Simulation summary

Compound	Space group	Theory	Result
Ti3AlP4	P3m1	r²SCAN+rVV10	formation energy -1.11 eV per atom
Sc2B	R-3m	r2SCAN meta-GGA	formation energy -0.12 eV per atom
NaCaP	P-62m	r2SCAN meta-GGA	magnetic moment 0.00 μB per atom
Sr2Ga2O5	Pbca	r²SCANh	magnetic moment 0.00 μB per atom